Relaxed structures from a DFT study of a Si vacancy near the interface of Si2N2O on Si(001)

They can include metastable forms and reference structures, such as a clean host or a free molecule. Learned potentials proposed many of the starting structures, and made any amorphous part.

A periodic cell (H16N100O50Si321, charge -2), relaxed in HSE06:
487
Lattice="11.5491 11.5491 0 -11.5491 11.5491 0 -0.0578 0.2343 28.0609" pbc="T T T"
O -4.214 7.486 0.093
O 7.333 7.481 0.089
N -0.222 11.763 0.165
N 11.328 11.766 0.169
N -8.041 14.863 0.372
N 3.506 14.861 0.378
Si -2.04 3.9 0.74
Si -5.006 11.49 0.678
Si 6.541 11.489 0.684
Si -2.039 15.445 0.741
Si -5.67 7.622 0.871
Si 5.877 7.62 0.866
Si 1.358 7.745 0.913
Si -10.166 11.868 0.896
Si 1.381 11.865 0.897
Si 1.364 19.291 0.923
Si -1.081 7.785 1.031
Si -1.845 11.635 0.983
Si 9.704 11.637 0.987
Si -6.447 15.228 0.951
Si 5.1 15.225 0.957
Si -1.073 19.331 1.034
Si 2.082 4.003 1.148
Si 2.08 15.548 1.156
Si 1.892 9.788 2.049
Si -1.931 5.844 2.121
Si -5.589 9.638 2.103
Si 5.957 9.635 2.104
Si -9.655 9.789 2.05
Si -5.729 13.344 2.135
Si 5.812 13.339 2.141
Si -1.918 17.389 2.122
Si 5.593 5.696 2.208
Si 5.582 17.245 2.209
Si -2.019 2.045 2.266
Si -1.793 9.666 2.269
Si -2.013 13.589 2.266
Si -1.793 21.214 2.268
Si 1.676 2.067 2.42
Si 1.922 5.962 2.374
Si 1.674 13.61 2.427
Si 1.923 17.504 2.387
Si -7.653 9.738 3.391
Si 3.894 9.741 3.393
Si -3.92 5.78 3.485
Si -7.742 13.446 3.5
Si 3.802 13.438 3.514
Si -3.897 17.33 3.484
Si -0.069 5.758 3.619
Si -3.768 9.599 3.584
Si 7.781 9.597 3.584
Si 0.091 9.731 3.634
Si -3.914 13.517 3.613
Si 7.629 13.516 3.614
Si -0.066 17.29 3.634
Si 0.092 21.275 3.632
Si 3.826 5.916 3.703
Si 3.823 17.447 3.72
Si -0.184 2.023 3.755
Si -0.182 13.564 3.765
Si -3.872 7.682 4.932
Si -0.015 7.748 4.937
Si -7.687 7.873 4.933
Si 3.861 7.88 4.935
Si -7.722 11.573 4.9
Si -3.845 11.56 4.933
Si 3.82 11.567 4.916
Si 7.691 11.559 4.934
Si -7.714 15.413 4.879
Si -3.855 15.449 4.941
Si 3.824 15.395 4.909
Si 7.646 15.446 4.944
Si -3.866 19.231 4.934
Si -0.014 19.29 4.936
Si -0.031 11.601 5.041
Si 11.512 11.604 5.027
Si -0.073 3.926 5.065
Si -0.061 15.458 5.09
Si 1.93 3.877 6.284
Si -1.95 7.731 6.314
Si -5.788 7.77 6.321
Si 1.921 7.775 6.299
Si 5.768 7.783 6.318
Si -9.625 11.597 6.311
Si -5.793 11.587 6.27
Si 1.924 11.585 6.338
Si 5.75 11.583 6.286
Si 9.578 11.571 6.349
Si 1.93 15.384 6.331
Si 5.715 15.42 6.318
Si -5.803 15.465 6.262
Si -1.942 19.267 6.319
Si 1.923 19.302 6.294
Si -2.011 3.915 6.352
Si -1.966 11.569 6.363
Si -1.981 15.424 6.4
Si 1.937 5.807 7.626
Si -5.786 13.539 7.62
Si 1.937 17.339 7.639
Si -1.964 5.82 7.703
Si 5.732 5.821 7.651
Si -5.791 9.698 7.679
Si -1.964 9.652 7.708
Si 1.895 9.672 7.708
Si 5.75 9.7 7.689
Si -9.628 13.526 7.663
Si 1.921 13.483 7.734
Si 5.697 13.485 7.708
Si 9.574 13.524 7.678
Si -1.954 17.355 7.718
Si 5.723 17.354 7.666
Si -1.972 21.2 7.702
Si 1.896 21.221 7.67
Si -1.914 13.476 7.756
Si -0.022 1.981 9.007
Si -3.902 5.82 9.043
Si 0.007 5.79 8.995
Si 3.822 5.808 9.028
Si -7.725 9.683 9.035
Si -3.891 13.538 9.025
Si 7.65 13.536 9.029
Si -7.702 13.552 9.004
Si 0.017 17.291 9.018
Si 3.813 17.306 9.05
Si -3.9 17.37 9.042
Si -0.019 21.208 9.038
Si -3.893 9.708 9.063
Si -0.032 9.662 9.069
Si 3.836 9.682 9.067
Si 7.656 9.708 9.065
Si 0.033 13.392 9.149
Si 3.781 13.402 9.162
Si 0.06 7.695 10.349
Si 0.007 19.232 10.338
Si 3.82 19.265 10.345
Si -0.003 3.888 10.398
Si 3.768 7.727 10.359
Si -3.893 7.756 10.372
Si 7.632 7.756 10.373
Si -7.717 11.653 10.372
Si -3.897 11.658 10.415
Si 7.658 11.656 10.419
Si -7.738 15.442 10.415
Si -3.884 15.438 10.425
Si 0.016 15.374 10.436
Si 7.656 15.438 10.427
Si -0.018 23.171 10.371
Si 3.794 15.378 10.457
Si 0.118 11.464 10.602
Si 3.684 11.477 10.622
Si -1.909 7.745 11.629
Si -1.94 19.266 11.641
Si -5.827 7.719 11.711
Si 5.693 7.746 11.703
Si -1.942 11.637 11.717
Si 9.613 11.649 11.731
Si -9.639 11.707 11.728
Si 1.917 19.254 11.714
Si -1.934 3.9 11.764
Si 1.894 3.952 11.815
Si 1.913 8.055 11.764
Si -5.828 11.673 11.775
Si 5.728 11.657 11.775
Si -5.822 15.44 11.789
Si -1.931 15.42 11.776
Si 5.727 15.411 11.808
Si 1.894 15.29 11.881
Si 1.878 10.899 12.44
Si -1.929 21.198 12.95
Si -1.964 5.88 13.049
Si 1.922 6.009 13.019
Si -5.855 9.674 12.989
Si -1.908 9.669 12.961
Si 5.676 9.689 13.01
Si 1.904 21.27 12.95
Si 1.92 17.336 13.122
Si -5.815 17.387 13.101
Si -1.974 17.397 13.061
Si 5.745 17.361 13.115
Si -1.894 1.987 13.171
Si -1.878 13.509 13.186
Si -9.66 13.573 13.244
Si -5.831 13.568 13.246
Si 1.884 13.309 13.311
Si 5.703 13.542 13.267
Si 3.606 9.908 14.117
Si 0.145 10.041 14.063
Si -3.875 9.548 14.195
Si 7.659 9.543 14.201
Si -0.024 6.064 14.344
Si -7.779 9.707 14.336
Si -0.001 21.382 14.275
Si -0.055 17.541 14.392
Si -3.866 5.795 14.454
Si 3.816 5.882 14.46
Si -3.816 13.498 14.51
Si 7.729 13.497 14.515
Si -3.883 17.334 14.453
Si 3.852 17.355 14.512
Si -0.029 2.069 14.673
Si -7.764 13.565 14.693
Si -0.02 13.603 14.717
Si 3.774 13.552 14.738
Si 0.052 8.16 15.505
Si 3.716 7.959 15.565
Si -3.889 11.381 15.574
Si 7.66 11.376 15.582
Si -3.928 7.768 15.724
Si 7.589 7.756 15.721
Si 3.78 19.365 15.716
Si -0.023 19.555 15.662
Si 0.014 4.246 15.805
Si -3.731 3.907 15.881
Si -7.752 11.462 15.897
Si -0.122 11.51 15.918
Si 3.808 11.457 15.89
Si -3.736 15.449 15.886
Si -0.004 15.75 15.858
Si -0.107 23.063 15.928
Si 3.806 4.063 16.042
Si 3.816 15.571 16.092
Si -1.931 8.308 16.824
Si -5.7 10.705 16.878
Si 5.838 10.704 16.872
Si -2.004 19.782 16.899
Si 1.853 7.919 17.018
Si -5.881 8.184 17.045
Si 5.604 8.212 16.977
Si -2.171 11.166 17.137
Si 1.854 19.428 17.078
Si -9.719 11.119 17.249
Si 1.828 11.134 17.234
Si 9.366 11.134 17.151
Si -5.662 15.239 17.202
Si 5.903 15.233 17.221
Si -1.807 4.471 17.265
Si 1.805 4.674 17.289
Si -1.826 15.993 17.31
Si 1.803 16.207 17.32
N 1.684 6.345 17.978
N 1.902 9.473 17.967
N -2.426 9.634 18.015
N 9.102 9.605 18.039
O -2.28 12.593 17.99
O 9.299 12.563 18.004
N 1.691 17.869 18.028
N 1.906 21.011 17.979
H -1.491 3.426 18.262
O 5.277 7.269 18.341
N -5.476 13.766 18.252
N 6.095 13.755 18.257
H -1.507 14.934 18.289
Si -1.737 6.648 18.376
O -6.214 7.267 18.414
O 1.51 3.526 18.457
O 1.502 15.07 18.491
Si -1.785 18.149 18.454
N -9.612 12.223 18.6
N 1.94 12.225 18.603
N 6.321 16.248 18.625
N -5.255 16.261 18.601
Si -5.397 12.066 18.709
Si 6.163 12.052 18.706
N -3.256 7.206 19.006
N -3.29 18.725 19.087
Si 1.733 2.231 19.396
Si 5.476 6.006 19.367
Si -3.23 8.887 19.427
Si 1.734 13.77 19.414
Si 5.513 17.534 19.411
Si 8.301 8.87 19.461
Si -2.71 13.036 19.471
Si 8.852 13.013 19.481
Si -4.921 14.838 19.489
Si 6.648 14.816 19.5
Si 1.126 6.584 19.636
N -0.515 7.078 19.599
N -6.69 11.233 19.597
N 4.865 11.233 19.596
N -0.528 18.604 19.639
Si 1.668 9.474 19.666
Si -8.233 11.91 19.703
Si 3.321 11.907 19.696
Si 1.117 18.117 19.674
Si 1.664 21.015 19.681
H -3.607 6.693 19.807
O -4.718 9.412 19.909
O 6.82 9.404 19.931
N 7.499 12.038 19.871
N -4.059 12.053 19.865
H -3.653 18.245 19.902
N 4.092 5.156 19.963
O 0.099 9.675 20.047
N -8.18 13.619 19.957
N 3.374 13.613 19.97
N -3.322 14.589 19.961
N 8.25 14.571 19.962
N 4.121 16.695 19.997
O 0.091 21.212 20.04
N 2.118 7.925 20.318
N 2.112 19.47 20.336
O -1.438 12.748 20.434
O 10.122 12.726 20.448
N -9.017 10.639 20.606
N 2.539 10.639 20.603
Si -7.44 14.992 20.636
Si -0.696 8.41 20.695
Si -6.024 10.029 20.73
Si 5.515 10.036 20.738
Si 4.124 14.976 20.655
Si -0.701 19.957 20.712
N 1.335 5.342 20.753
O -5.26 6.492 20.81
O 6.232 6.507 20.783
O -5.851 14.705 20.831
O 5.715 14.678 20.84
N 1.347 16.877 20.782
N 0.802 2.516 20.913
N -2.315 8.811 20.907
N 0.806 14.056 20.933
N -2.316 20.363 20.928
Si 2.991 5.501 21.213
Si 3.004 17.035 21.233
N -6.808 8.604 21.422
N 4.727 8.62 21.43
Si -0.699 2.08 21.582
Si -4.054 11.9 21.576
Si 7.495 11.898 21.584
Si -0.708 13.636 21.58
Si -3.112 3.267 21.673
Si -3.125 14.822 21.672
O -1.504 3.502 21.787
Si 1.334 3.929 21.76
Si 3.076 8.15 21.787
O -1.515 15.058 21.782
Si 1.347 15.463 21.783
Si 3.088 19.692 21.794
N 3.05 3.908 21.854
N 3.063 15.443 21.872
N -5.519 11.147 21.981
N 6.027 11.153 21.987
H -3.853 4.438 22.119
Si -5.63 7.459 22.089
Si 5.899 7.464 22.08
H -3.866 15.989 22.129
O -0.046 8.162 22.169
O -0.04 19.731 22.184
Si -9.122 10.783 22.28
Si 2.423 10.787 22.276
N -2.837 10.989 22.326
N 8.707 10.986 22.341
N 3.069 6.599 22.493
Si -2.858 9.304 22.451
Si 8.683 9.301 22.468
N -3.512 13.327 22.48
N 8.043 13.326 22.485
N 3.073 18.145 22.506
N -4.367 8.477 22.727
N 7.173 8.468 22.728
O -7.932 11.723 22.745
O -10.464 11.439 22.84
O 1.083 11.448 22.832
O 3.614 11.716 22.759
N -8.959 9.26 22.983
N 2.569 9.261 22.976
N -0.792 1.429 23.203
Si -6.409 11.879 23.22
Si 5.138 11.878 23.228
N -0.798 12.982 23.2
N 0.801 4.274 23.42
Si -2.411 12.275 23.395
Si 9.141 12.274 23.401
N -6.384 13.59 23.387
N 5.165 13.588 23.394
H -5.513 14.098 23.395
H 6.038 14.095 23.399
N 0.804 15.82 23.435
N -6.161 6.396 23.46
N 5.385 6.393 23.451
H -4.742 8.809 23.614
H 6.806 8.771 23.629
Si -0.462 8.067 23.73
Si -0.461 19.621 23.743
Si 0.813 1.097 23.885
O -3.605 6.049 23.872
N -1.814 9.136 23.892
Si 0.81 12.652 23.881
O -3.603 17.598 23.868
N -1.821 20.68 23.907
Si 3.775 5.984 23.969
N -1.03 6.497 23.956
N -9.357 13.693 23.956
N 2.194 13.694 23.962
Si 3.779 17.534 23.981
N -1.025 18.048 23.96
Si -7.685 14.162 24.297
Si 3.866 14.162 24.304
N 3.492 4.326 24.428
Si -0.24 5.097 24.419
N 3.495 15.876 24.441
Si -0.236 16.649 24.429
Si -5.025 5.984 24.619
Si 2.176 9.35 24.632
Si -5.025 17.534 24.61
Si 2.186 20.899 24.638
Si 1.885 3.701 24.666
Si 1.888 15.248 24.679
Si -2.349 5.936 24.838
N 0.868 8.201 24.831
N -6.129 11.366 24.818
N 5.422 11.364 24.825
Si -2.348 17.487 24.836
N 0.873 19.755 24.84
H -9.799 10.682 24.937
H 1.735 10.678 24.937
N -3.018 11.581 24.898
N 8.534 11.584 24.906
N -1.677 4.353 25.03
N -1.676 15.905 25.033
H -6.337 10.427 25.127
H 5.211 10.426 25.133
Si -2.336 10.045 25.262
Si 9.21 10.047 25.273
O -5.003 16.053 25.268
O 6.543 16.05 25.273
N 3.203 6.797 25.39
O -10.989 12.268 25.445
O 0.559 12.273 25.441
N 3.205 18.349 25.399
O 6.433 7.154 25.746
O -8.115 9.303 25.748
O 3.429 9.301 25.74
O -5.115 7.149 25.758
N 0.692 5.507 25.855
Si 1.508 6.975 25.86
N 0.69 17.062 25.868
Si 1.51 18.527 25.87
N -7.424 13.629 25.965
N 4.125 13.628 25.971
O -3.45 9.195 26.102
O 8.093 9.201 26.112
Si -6.124 12.539 26.066
Si 5.425 12.537 26.073
N -4.677 13.516 26.142
N 6.871 13.515 26.148
O -2.651 6.681 26.249
O -2.653 18.234 26.246
N 1.642 3.238 26.334
O -1.131 10.494 26.266
N -1.753 13.291 26.332
N 9.798 13.293 26.338
N 1.642 14.788 26.343
O -1.132 22.043 26.275
Si -3.288 12.534 26.371
Si 8.262 12.536 26.377
Si -1.783 3.437 26.462
Si -0.571 12.027 26.539
Si 10.978 12.028 26.544
Si -1.784 14.984 26.462
Si -3.852 7.72 26.602
Si 3.533 7.945 26.647
Si -4.665 15.178 26.618
Si 6.883 15.177 26.623
Si -3.856 19.27 26.598
Si 3.536 19.496 26.655
Si -8.607 13.977 27.148
Si 2.942 13.975 27.155
Si 0.807 4.411 27.259
Si 0.807 15.96 27.267
N -3.169 3.881 27.385
N 1.972 7.656 27.385
N -3.169 15.429 27.385
N 1.977 19.206 27.395
O -6.095 11.681 27.46
O 5.454 11.678 27.466
O -5.754 15.758 27.617
O 5.796 15.756 27.625
N -0.754 3.99 27.705
O -6.854 8.008 27.742
O 4.692 8.002 27.736
H -1.55 8.149 27.681
N -0.754 15.533 27.706
H -1.538 19.685 27.682
O -9.148 12.559 27.79
O 2.4 12.556 27.793
N -3.407 11.838 28.004
N 8.142 11.839 28.01
